Calculated properties

Q: What does GFN1-xTB (tight binding) give for AlGa$_2$As$_3$ (Imm2) (+4.5% biaxial strain in the (001) plane)?
A: The lowest optical phonon at the zone centre (negative if imaginary) is 66.23 cm⁻¹.

Q: What does GGA-PBEsol give for PbCdTe$_2$ (R3m)?
A: The lowest optical phonon at the zone centre (negative if imaginary) is 14.01 cm⁻¹.